Calculated properties

CHCHCCHCHC* → CHCCHCHC* + CH* on Co(0001) was studied in r²SCAN+rVV10//rev-vdW-DF2 (remark: not checked against measurements; its magnetic state may differ from rev-vdW-DF2's), where its ΔE of reaction with adsorbates at infinite separation equals 0.06 eV.
a free-standing (110) slab of tetragonal (P42/nmc) ZrO2 with 6 cation layers (hkl for a 3.6 × 3.6 × 5.2 Å cell, ε_biax = +3%, bare, symmetry enforced) was studied in HSE06 on r²SCAN+rVV10 geometries (remark: not checked against measurements; keeps its phase only while its symmetry is held; the k-mesh can miss a band edge), where its E_vac − E_CBM(bulk) averaged over both faces equals 2.95 eV.
adsorbed CH3C(CH2)C(CH3)CH3 on Ru(10-15) was studied in rev-vdW-DF2, where its closest C(ads)–Ru(surf) contact equals 2.13 Å, its closest H(ads)–Ru(surf) contact equals 1.89 Å, its max. C-C bond length (adsorbate) equals 1.52 Å and its C–H bond length in the adsorbate equals 1.18 Å.
the reaction Ir(acac)(CO)2* → Ir(CH3C(O)CC(CH3)O)(CO)2* + H* on Ir(211) (acac: acetylacetonate) was studied in harmonic transition-state theory on optB88-vdW//rev-vdW-DF2 (remark: the same calculation in rev-vdW-DF2 missed its lab check on barriers), where its lg(k_fwd/s⁻¹) at 200 °C equals 3.3, its lg(k_fwd/s⁻¹) at 300 °C equals 5.2, its lg(k_fwd/s⁻¹) at 400 °C equals 6.5, its log10 of the reverse rate constant in s⁻¹ at 300 °C, per site at unit coverages equals 0.9 and its common logarithm of the reaction probability per molecule striking the surface from the gas at 300 °C equals 0.0.
Within DFT (r2SCAN), the fcc Cu Σ99 [1-10](771) symmetric tilt grain boundary is found to have a largest interstitial site radius, taken to the nearest atomic centre rather than the atom's surface of 2.00 Å.
Within r²SCAN-D4//rev-vdW-DF2, solid Ti(C7H7)(C5H4Me) (C7H7 has SMILES C1=CC=C[CH-]C=C1) (hypothetical molecular crystal built by substitution into the Zr analogue's structure, P21/c, 4 f.u. per primitive cell) (remark: the same calculation in rev-vdW-DF2 missed its lab check on differences between like compounds) is found to have a vibrationless sublimation energy Δ_subE at 0 K of 92.1 kJ/mol, a sublimation enthalpy ΔH_sub at 298 K of 86.4 kJ/mol and a D4 dispersion contribution to the static sublimation energy of 54.5 kJ/mol.
Within rev-vdW-DF2, CH3N* → CH2N* + H* on the Mo/Si-terminated (110) surface of tetragonal MoSi2 is found to have a d(C–H) at the transition state for the bond being cleaved of 1.74 Å, a magnitude of the imaginary frequency at the transition state in the rigid-slab approximation of 725 1/cm, a net charge on the adsorbate at the saddle point (Bader partitioning) of -1.45 e and an E_ZPE(TS) − E_ZPE(IS) of -0.15 eV.
2H-MoS2 (P63/mmc) with Br on 6.25% of the S sites (2.3×10²¹ cm⁻³) (bulk layered crystal, periodic array of neutral dopants, at the undoped r2SCAN+rVV10 lattice, no spin-orbit coupling) was studied in LAK on r²SCAN+rVV10 geometries (remark: not checked against measurements; its carriers are neither clearly free nor bound; the conduction band edge is ill-defined), where its energy shift upon doping of the lowest majority-spin level of the split conduction band minimum equals -0.668 eV, its fraction of the majority-spin conduction-band-edge spectral weight in the lowest of its split levels equals 17 %, its energy change from undoped to doped crystal for the second-lowest majority-spin sublevel of the conduction band minimum equals -0.206 eV, its spectral weight of the second-lowest level into which the conduction band edge splits (majority spin) equals 54 %, its shift on doping of the third-lowest level into which the conduction band edge splits (majority spin) equals 0.106 eV and its spectral weight of the third-lowest level into which the conduction band edge splits (majority spin) equals 13 %.
Within rev-vdW-DF2 on r²SCAN+rVV10 geometries, the reaction Si-N + H2S → Si-SH + H-N of one molecule with one Si-N bond in hydrogenated amorphous silicon nitride (SiN:H) with 20% H (modelled as Si44N62H26) (at one 1.77 Å bond picked as typical, with the attacked Si bonded to 1 H and 3 N, and the leaving N to 3 Si at angles of 106° and 126° to the bond) (remark: barely checked against measurements; the glass is a bond-switching model; other bonds change too; probably about 0.2 eV too low, to judge by coupled cluster on molecules; the highest of 2 saddles; a higher saddle may lie on the way) is found to have an ETS (vs. free gas + empty glass) of 2.21 eV and an activation energy Ea from the lowest-energy pre-reaction state at the bond of 0.94 eV.
Within hybrid DFT (HSE06), a vacancy–H defect pair (V_O–H_i) in zircon-type hafnium(IV) silicate (global-minimum configuration found for each charge state) (remark: not checked against measurements) is found to have a lowest principal value of the defect elastic dipole, q = -3, Fermi energy at the valence-band maximum (expansion positive) of 2.8 eV, a median eigenvalue of Pij for q = -3 and EF = Ev (positive = lattice expansion) of 8.5 eV and a largest eigenvalue of the defect force-dipole tensor at charge -3, with the Fermi level at the valence band edge (positive when the defect expands the lattice) of 14.9 eV.
A hydroxyl's O at interstitial H (charge -1; with two electrons trapped on metals) in non-crystalline Ga-Zn oxide of metal composition Ga:Zn = 2:1 was studied in DFT (r2SCAN) (remark: such values missed their lab check; a learned potential made the glass; most sites include a lasting rearrangement of the glass; most sites are probably less stable than at charge +1), where its mean abs(C_Q) of ¹⁷O over 6 sites equals 5.05 MHz, its minimum magnitude of the ¹⁷O quadrupolar coupling constant C_Q over 6 sites equals 2.80 MHz, its largest absolute ¹⁷O NQCC (C_Q) of 6 oxygen sites equals 6.90 MHz and its 1σ dispersion in the magnitude of C_Q (e²qQ/h) for ¹⁷O over 6 sites equals 1.58 MHz.
aluminum- and vanadium-doped TiO2 anatase (1 Al and 1 V in place of titanium in 8 formula units) (lowest in energy of the arrangements tried, cell shape and volume relaxed, space group P2) was studied in r²SCAN+rVV10 (remark: not checked against measurements), where its largest O displacement magnitude u_max from ideal positions equals 0.11 Å.
interstitial H in amorphous In-Ga-Zn oxide (In:Ga:Zn = 1:1:4) (mean over sites) was studied in HSE06 (relaxed in HSE06) (remark: a learned potential made the glass; not checked against measurements; the RPA puts such levels lower in energy; some of its traps are shallow in r2SCAN, and may ionise in a larger cell), where its (1+/1-) transition level below the conduction band equals -0.56 eV and its +1/-1 defect level depth below the conduction band edge (positive = below EC), after any hop to a lower-energy site in each charge state equals -0.58 eV.
Si on the Se site (Si_Se) in cristobalite-like germanium(IV) selenide (space group I-42d, No. 122) was studied in DD-RSH-CAM, where its (2+/0) transition level above the valence band equals 0.80 eV, its (2+/0) transition level below the conduction band equals 2.07 eV, its (0/2-) transition level above the valence band equals 1.79 eV and its (0/2-) transition level below the conduction band equals 1.08 eV.
the unimolecular decomposition of AsHBr(g) to AsH(g) and Br(g) was studied in PBE0-D3(BJ)//ωB97X-D3(BJ) (remark: not checked against measurements), where its bond dissociation energy (BDE) at 0 K equals 2.69 eV.
An O atom (bonded to H and C; donating an H bond to F) of intact adsorbed acetylacetone (enol) on surface-fluorinated (-111)-oriented monoclinic HfO2 (fluorine areal density 18.3 nm⁻²) (adsorption density 0.76 nm⁻²) was studied in r²SCAN+rVV10 (remark: the surface is metastable, as it has a lower form; a bond of the surface opens), where its O–H bond length equals 0.99 Å, its O–C bond length equals 1.30 Å, its length of the hydrogen bond donated to fluorine, measured between H and the acceptor equals 1.75 Å and its height above the topmost non-hydrogen atom of the adsorbate-free surface equals 1.3 Å.